Computed values

W₃Fe₃N(111) [Fd-3m], top layer 3 W, then FeN₃ by DFT (r2SCAN) -> work function 4.16 eV
LaPt₂Ge₂(100) [P2₁/c], top layer La, then Pt by DFT (r2SCAN) -> work function 2.39 eV
AuAl(001) [P2₁/m], top layer a half-occupied layer of Al, then Al and Au by DFT (r2SCAN) -> work function 4.25 eV
HfCuSi(100) [Pnma], top layer Cu, then Si by DFT (r2SCAN) -> work function 4.72 eV